First-principles data

A substitutional molybdenum impurity (Mo_C) in cubic diamond (C) (charge 0, spin 1, about Td symmetry, nucleus: C with 4 C at 1.54 Å, 3.57 Å from the atom with the most spin, mean of 6 alike) was studied in r2SCAN on HSE06 geometries (remark: in a test radical the isotropic part was over 25% off the all-electron value), where its isotropic ¹³C hyperfine coupling a equals 0.02 MHz and its axial ¹³C hyperfine coupling b (A∥ = a + 2b) equals 0.45 MHz.
Within HSE06 hybrid DFT, a substitutional germanium impurity at the silicon site complexed with a substitutional aluminum impurity at the silicon site (Ge_Si–Al_Si) in 4H-SiC (4H polytype, charge 0, spin 1/2, on the hexagonal site of Si and the hexagonal site of Si, about C1 symmetry, nucleus: C with 3 Si at 1.88 Å and 1 Ge at 1.98 Å, 6.3 Å from the atom with the most spin) (remark: probably depends on the cell's size) is found to have an isotropic ¹³C hyperfine coupling a of 6.44 MHz, an axial ¹³C hyperfine coupling b (A∥ = a + 2b) of 9.25 MHz, a net spin on the atom (in its Voronoi cell) of 0.084 electrons, a net s spin on the atom (in its PAW sphere) of 0.003 electrons and a net p spin on the atom (in its PAW sphere) of 0.051 electrons.